Task: estimate the r²SCAN result for UIrSi (space group Pnma).
Answer: formation energy per atom -0.85 eV per atom

Task: estimate the r²SCAN result for MnZr4P6O24 (space group R-3).
Answer: formation energy per atom -2.90 eV per atom

Q: What does r2SCAN+U give for TlGaS2O8 (space group P321)?
A: The formation energy per atom is -1.63 eV per atom.

Task: estimate the r²SCAN result for Sn3Se4 (space group Pbam).
Answer: formation energy per atom -0.42 eV per atom